DFT results

Crystal; Symmetry; Functional; Theoretical direct band gap [eV]
SrSc2HfO6; P-3m1; ωB97X; 9.998